Calculations on Sn at the [0001] Σ13 (31$\bar{4}$0) symmetric tilt grain boundary in hcp Ru (1 solute atom per 0.83 nm²) with PBEsol (remark: the same calculation in r2SCAN missed its lab check) yield a segregation energy at the most stable site, relative to a substitutional site in bulk Ru (negative = favorable segregation) of -1.22 eV.